Relaxed structures from a DFT study of the aqueous cleavage of the Al-N bond of Al(OH)2(H2O)-NHAl(OH)2(H2O) (a cluster model of AlN) by H3PO4; 3 further explicit waters

They can include metastable forms and fragments. Learned potentials proposed many of the starting structures.

An intermediate (2 Al, 18 H, 1 N, 13 O and 1 P atoms, singlet), relaxed in B3LYP-D4 in a continuum of water:
35
pbc="F F F"
O -0.609 2.021 -1.838
Al 0.727 2.437 -0.747
O 2.258 2.02 -1.543
O 0.678 4.108 -0.214
N 0.454 1.396 0.814
Al -0.237 -0.475 0.677
O 1.086 -1.212 1.741
O -1.141 -2.239 0.574
O -1.737 0.178 -0.407
O 2.831 -1.583 -0.011
P 1.98 -1.433 -1.337
O 2.729 -0.38 -2.241
O 0.626 -0.844 -0.923
O 1.89 -2.726 -2.09
O -0.451 -3.876 -1.385
O -3.532 1.175 1.446
O -1.404 -0.229 2.275
H -0.401 1.77 -2.749
H 3.058 2.463 -1.226
H -0.869 -2.869 -0.163
H 0.798 4.802 -0.875
H -0.164 1.922 1.441
H 1.381 -0.681 2.492
H -1.113 -2.752 1.396
H -1.408 0.881 -1.057
H -2.494 0.575 0.079
H 2.204 -1.447 0.824
H 2.575 0.599 -1.952
H 1.344 1.355 1.321
H -0.282 -4.775 -1.065
H 0.433 -3.532 -1.685
H -3.587 2.133 1.591
H -4.432 0.837 1.579
H -2.219 0.326 2.165
H -0.97 0.053 3.095

The products' complex (2 Al, 18 H, 1 N, 13 O and 1 P atoms, singlet), relaxed in B3LYP-D4 in a continuum of water:
35
pbc="F F F"
O 1.449 1.244 0.048
Al -0.463 1.336 0.217
O -0.519 3.104 -0.221
O -0.553 -0.476 0.799
N -0.279 1.836 2.168
Al 0.401 -2.754 -1.656
O -1.131 -2.425 -0.83
O 0.387 -4.137 -2.722
O 0.612 -1.251 -2.564
O 3.692 -2.888 1.074
P 2.406 -2.042 0.588
O 1.487 -1.791 1.764
O 1.714 -2.953 -0.472
O 2.98 -0.796 -0.05
O -0.644 0.775 -1.635
O -2.444 1.291 0.345
O -2.918 3.898 0.542
H 2.052 0.415 -0.008
H -0.433 3.288 -1.165
H 0.514 -5.014 -2.337
H -0.878 -1.189 0.16
H 0.091 2.784 2.279
H -1.567 -3.155 -0.369
H -1.166 1.811 2.678
H -1.958 3.791 0.268
H 1.494 -1.029 -2.892
H 3.467 -3.712 1.536
H 1.88 1.969 -0.427
H 0.359 1.215 2.674
H -1.553 0.687 -1.96
H -0.118 -0.027 -2.002
H -2.851 0.658 0.956
H -2.85 2.187 0.511
H -2.894 4.26 1.441
H 0.231 -0.91 1.262

The reactants' complex (2 Al, 18 H, 1 N, 13 O and 1 P atoms, singlet), relaxed in B3LYP-D4 in a continuum of water:
35
pbc="F F F"
O -3.749 0.089 -1.765
Al -2.1 0.092 -1.209
O -0.941 0.996 -2.211
O -1.361 -1.518 -0.989
N -2.003 0.87 0.517
Al -0.261 0.975 1.486
O -0.148 -0.974 1.296
O 0.728 1.297 -0.148
O -0.353 2.7 1.979
O 1.147 -0.152 -3.343
P 1.967 -1.166 -2.419
O 3.052 -1.783 -3.235
O 0.924 -2.311 -2.023
O 2.401 -0.431 -1.156
O 2.492 -1.429 1.267
O 1.495 0.75 2.406
O -1.16 0.548 3.219
H -3.949 -0.255 -2.646
H -1.264 1.744 -2.733
H 1.411 0.623 -0.464
H 0.061 -1.984 -1.621
H -2.356 1.832 0.475
H 0.757 -1.373 1.317
H 0.156 1.421 -0.95
H 0.127 3.312 1.408
H -0.998 1.17 3.947
H 0.347 0.281 -2.912
H -1.04 -0.345 3.58
H 3.116 -2.142 1.466
H 2.598 -1.176 0.305
H 2.036 1.554 2.434
H -2.667 0.388 1.131
H 2.08 0.006 2.101
H -0.596 -1.324 0.472
H -1.95 -2.286 -0.982
